First-principles data

Calculations on BaAgBiSe₃ (P2₁/m, no. 11) with DFT-r2SCAN yield an electron band mass of 0.31 mₑ.
With LMBJ, we obtain for SrAl2S2Se2 (Cccm) (remark: doubtful) an electron band mass of 0.56 mₑ.
Calculations on a 2D sheet of ordered Sn₀.₇₅Ge₀.₂₅S₀.₂₅Se₁.₇₅ (Cm, no. 8) (number of layers: 1) with DFT-r2SCAN (remark: doubtful) yield an electron band mass of 0.35 mₑ.
With DFT-r2SCAN, we obtain for LiCuAg₂ZrSe₄ (P4̄2m, no. 111) an electron band mass of 0.30 mₑ.
Calculations on Cd4MgHgZn2Te8 (Imm2) with DFT-PBEsol yield an electron band mass of 0.06 mₑ.
With DFT-r2SCAN, we obtain for Cs₄ZnAs₂ (R3̄m, no. 166) an electron band mass of 0.29 mₑ.
Calculations on ZrHf₂Se₃S₃ (Cm, no. 8) with HSE06+D3(BJ) (remark: doubtful) yield an electron band mass of 0.56 mₑ.
With mBEEF, we obtain for ordered Mg₀.₈Zn₀.₂Se (I4̄m2, no. 119) an electron band mass of 0.23 mₑ.
Calculations on Ag₂SiSe₃ (Cmc2₁, no. 36) with HLE16 yield an electron band mass of 0.28 mₑ.
With WC, we obtain for Cd₄At₇Cl (P1, no. 1) an electron band mass of 0.18 mₑ.
With DFT-PBEsol, we obtain for Mg₄SnTe₂Se₃ (Cm, no. 8) (remark: doubtful) an electron band mass of 1.00 mₑ.
With DFT-r2SCAN, we obtain for GaAl4InP3Sb3 (Pm) an electron band mass of 0.39 mₑ.
Calculations on K₃Ag₅F₈ (Amm2, no. 38) with DFT-PBEsol yield an electron band mass of 0.43 mₑ.
Calculations on ordered InP₀.₂As₀.₈ (Imm2, no. 44) with DFT-r2SCAN (remark: doubtful: the gap is so narrow that the bands may be inverted) yield an electron band mass of 0.02 mₑ.
Calculations on ordered CdSn₀.₅Si₀.₅As₂ (I4̄, no. 82) with DFT-r2SCAN yield an electron band mass of 0.04 mₑ.
Calculations on ordered K₀.₅Li₀.₅CuBr₂ (I222, no. 23) with DFT-r2SCAN yield an electron band mass of 0.56 mₑ.
Calculations on CsHg₂InSe₄ (I222, no. 23) with r2SCAN+D3(BJ)-ATM+SOC yield an electron band mass of 0.31 mₑ.
Calculations on a 2D sheet of ordered TlOCl₀.₅Br₀.₅ (Pmm2, no. 25) (number of layers: 1) with rVV10 yield an electron band mass of 0.35 mₑ.
With DFT-r2SCAN, we obtain for GaBP₂ (P3m1, no. 156) an electron band mass of 0.39 mₑ.
Calculations on Cu2SbPS6 (Cm) with DFT-PBEsol (remark: doubtful: the gap is so narrow that the bands may be inverted) yield an electron band mass of 1.10 mₑ.
With DFT-r2SCAN, we obtain for Cs2AgAuCl2Br4 (I4/mmm) an electron band mass of 0.32 mₑ.
Calculations on ScSbSe₂Te (Cm, no. 8) with DFT (LDA) yield an electron band mass of 0.50 mₑ.
With rev-vdW-DF2, we obtain for a 2D sheet of Sb₂SeTe₂ (C2/m, no. 12) (number of layers: 1) an electron band mass of 0.11 mₑ.
With BEEF-vdW, we obtain for Cs₄RuO₄ (C2/m, no. 12) an electron band mass of 4.05 mₑ.
Calculations on Y₃ScAl₄O₁₂ (Pm, no. 6) with DFT-PBEsol (remark: doubtful) yield an electron band mass of 4.14 mₑ.
Calculations on ordered MoS₁.₅Te₀.₅ (P2/m, no. 10) with rVV10 yield an electron band mass of 0.70 mₑ.
Calculations on AcFBrI (R3m, no. 160) with HSE06+D3(BJ) yield an electron band mass of 0.65 mₑ.
With HSEsol, we obtain for KLi₂LuSb₂ (P3̄m1, no. 164) an electron band mass of 0.51 mₑ.
With DFT-HSE06, we obtain for NiV2F12 (P-1) (remark: doubtful) an electron band mass of 7.18 mₑ.
Calculations on Sn₃Cl₈ (P2₁/c, no. 14) with DFT-r2SCAN yield an electron band mass of 2.59 mₑ.
Calculations on SnZnTe₂ (P6₃mc, no. 186) with r2SCAN+D3(BJ) yield an electron band mass of 0.29 mₑ.
With r2SCAN+D3(BJ), we obtain for W3S4Te2 (Cm) (remark: doubtful) an electron band mass of 0.52 mₑ.